Formula  Symmetry  Case  Functional  Calculated lowest direct bandgap [eV]
Cl2HfI4K2  C2/m, No. 12  [001] axis strained uniaxially by -2.4%  HSE06  2.978
AsB2Sb  R3m, No. 160  (0001) in-plane biaxial strain of +0.8%  sX-LDA  1.619
cesium bisulfide (CsHS)  P21/m, No. 11  (010) in-plane biaxial strain of -1%  HLE17  4.540
BeCd3SeTe3  Pmm2, No. 25  -  PBEsol+D3  0.820